compound  case  method  remark  result
hydrogen interstitial in low-density a-InGaZnO4 with a density of 5.53 g cm⁻³  number of atoms: 168, sample index: 3  HSE06 (relaxed in HSE06) + transition-state theory with r²SCAN prefactors  a learned potential made the glass; the activation energy is too high, to judge by measurements; the highest saddle's energy is only estimated  diffusion activation energy of the defect (charge state +1, 100–400 °C) 1.28 eV; log10 of the diffusion pre-exponential factor D0 in cm²/s, charge state +1, 100 to 400 °C -2.5
interstitial H in amorphous In-Ga-Zn oxide (In:Ga:Zn = 1:3:6)  154-atom sample no. 2  HISS + transition-state theory with r²SCAN prefactors  a learned potential made the glass; the activation energy is too high, to judge by measurements  diffusion activation energy of the defect (charge state +1, 100–400 °C) 1.30 eV; log10 of the diffusion pre-exponential factor D0 in cm²/s, charge state +1, 100 to 400 °C -0.7
an O vacancy in amorphous In-Ga oxide (In:Ga = 1:5)  180-atom sample no. 8  DD-PBE0 + transition-state theory with r²SCAN prefactors  a learned potential made the glass; not checked against measurements  diffusion activation energy of the defect (charge state +2, 100–400 °C) 1.51 eV; log10 of the diffusion pre-exponential factor D0 in cm²/s, charge state +2, 100 to 400 °C -1.2
interstitial H in amorphous In-Ga-Zn-O with an In:Ga:Zn atomic ratio of 1:2:1  number of atoms: 171, sample index: 4  HSE06 (relaxed in HSE06) + transition-state theory with r²SCAN prefactors  a learned potential made the glass; the activation energy is too high, to judge by measurements  diffusion activation energy of the defect (charge state +1, 100–400 °C) 1.39 eV; log10 of the diffusion pre-exponential factor D0 in cm²/s, charge state +1, 100 to 400 °C -1.5